Calculated properties

Task: estimate the DFT (r2SCAN) result for an In atom (with a share of the trapped electrons; neighbours O at 2.15, 2.29, 2.29, 2.36 and 2.38 Å; nearest metal Zn at 2.79 Å; 3.97 Å from the defect) at an O vacancy holding one H (charge -1; as H on metal; the missing O was bonded to 1 In and 2 Zn; nearest metals Zn at 1.8 Å, In at 2.4 Å, Zn at 2.4 Å, In at 3.4 Å and Zn at 3.7 Å) in amorphous In-Zn mixed oxide with a molar In-to-Zn ratio of 1:1 (remark: such values missed their lab check, which had only other elements; a learned potential made the glass; it may ionize in a larger cell; metals trap two of the electrons, and in HSE06 such forms are almost never as stable as charge +1).
Answer: ¹¹⁵In C_Q 211 MHz and asymmetry ηQ of the quadrupole coupling tensor 0.34

Q: What does LAK on r2SCAN geometries give for an In atom (bonded to 6 O; 2.93 Å from the defect) at interstitial H (charge +1; as a hydroxyl; nearest metals In at 2.4 Å, In at 2.4 Å, In at 2.8 Å, In at 2.9 Å and In at 2.9 Å) in amorphous In-Ga mixed oxide with a molar In-to-Ga ratio of 3:1 (remark: such values missed their lab check, which had only other elements; a learned potential made the glass)?
A: The ¹¹⁵In C_Q is 145 MHz.

Task: estimate the LAK on r2SCAN geometries result for an In atom (bonded to 6 O; 3.96 Å from the defect) at an O vacancy holding one H (charge +1; as H on metal; the missing O was bonded to 2 In and 2 Ga; nearest metals In at 1.9 Å, Ga at 2.0 Å, In at 2.1 Å, Ga at 2.9 Å and Ga at 3.6 Å) in amorphous In-Ga mixed oxide with a molar In-to-Ga ratio of 2:1 (remark: such values missed their lab check, which had only other elements; a learned potential made the glass; includes a lasting rearrangement of the glass).
Answer: ¹¹⁵In C_Q 140 MHz

Task: estimate the LAK on r2SCAN geometries result for an In atom (with a share of the trapped electrons; neighbours O at 2.13, 2.27, 2.31, 2.34 and 2.49 Å; nearest metal Zn at 2.78 Å; 1.79 Å from the defect) at an O vacancy with one H 2.3 Å away (charge -1; as H on metal; the missing O was bonded to 1 In and 2 Zn; the metals nearest to the vacant site are Zn at 1.5 Å, Zn at 1.6 Å, In at 1.8 Å, In at 3.0 Å and In at 3.7 Å) in amorphous In-Zn mixed oxide with a molar In-to-Zn ratio of 5:1 (remark: such values missed their lab check, which had only other elements; a learned potential made the glass; it may ionize in a larger cell; metals trap two of the electrons, and in HSE06 such forms are almost never as stable as charge +1).
Answer: ¹¹⁵In C_Q -320 MHz and asymmetry ηQ of the quadrupole coupling tensor 0.20

Q: What does HSE06 on r2SCAN geometries give for an In atom (with a share of the trapped electrons; neighbours O at 2.15, 2.21, 2.28 and 2.63 Å; nearest metal In at 2.77 Å; 3.51 Å from the defect) at interstitial H (charge -1; as a hydroxyl; nearest metals Ga at 2.4 Å, Ga at 2.4 Å, Ga at 2.5 Å, Ga at 2.7 Å and In at 2.9 Å) in amorphous In-Ga oxide (In:Ga = 1:2) (remark: such values missed their lab check, which had only other elements; a learned potential made the glass; metals trap two of the electrons, and in HSE06 such forms are almost never as stable as charge +1; includes a lasting rearrangement of the glass)?
A: The ¹¹⁵In C_Q is -443 MHz and the asymmetry ηQ of the quadrupole coupling tensor is 0.33.

Task: estimate the LAK on r2SCAN geometries result for an In atom (bonded to 6 O; 3.76 Å from the defect) at an O vacancy (charge 0; the missing O was bonded to 3 In; nearest metals In at 1.7 Å, In at 2.3 Å, In at 2.5 Å, In at 3.0 Å and In at 3.2 Å) in amorphous In-Zn mixed oxide with a molar In-to-Zn ratio of 2:1 (remark: such values missed their lab check, which had only other elements; a learned potential made the glass; the structure isn't a minimum in HSE06).
Answer: ¹¹⁵In C_Q 138 MHz

Q: What does DFT (r2SCAN) give for an In atom (bonded to 5 O; 3.50 Å from the defect) at interstitial H (charge -1; as H on metal; nearest metals In at 1.8 Å, Zn at 2.4 Å, Zn at 2.5 Å, In at 2.8 Å and Zn at 3.0 Å) in a-InGaZnO (In:Ga:Zn = 2:1:3) (remark: such values missed their lab check, which had only other elements; a learned potential made the glass; usually not the lowest form at this charge)?
A: The ¹¹⁵In C_Q is -155 MHz and the asymmetry ηQ of the quadrupole coupling tensor is 0.73.

Task: estimate the HSE06 on r2SCAN geometries result for an In atom (bonded to 6 O at 2.11 to 2.27 Å) in am-In2O3 (undefected host, quenched structure no. 5) (remark: such values missed their lab check, which had only other elements; a learned potential made the glass).
Answer: ¹¹⁵In C_Q -148 MHz